First-principles data

Ag at the Σ5 symmetric tilt grain boundary on the (210) plane with [001] tilt axis in fcc Cu (one solute atom per 0.86 nm²) was studied in PBEsol (remark: only its sign in r2SCAN was checked against measurements), where its Rice-Wang change in work of separation per solute atom, solute at its most stable site on either fracture surface (negative if embrittling) equals -0.21 eV.